Calculated properties

gallium nitride, Nb substituting for Ga (NbGa), spin-polarized, total moment 1 μB at charge state +1 and 2 μB at charge state 0; hybrid DFT (HSE06) (remark: such energies were too low in their lab check); vertical photoionization energy (electron release from charge 0): 0.81 eV; vertical emission energy if radiative (hole capture at charge 0): 2.40 eV
monoclinic HfO2 [P21/c], Br on O's site, on the O site with 3 Hf neighbours at a mean 2.08 Å, net spin 1 μB at charge +4 and 0 μB at charge +3; hybrid DFT (HSE06) (remark: it has rearranged away from the named sites; one charge is never the lowest (negative U); the host also self-traps holes; such energies were too low in their lab check); vertical photoionization energy (hole release from charge +4): 1.32 eV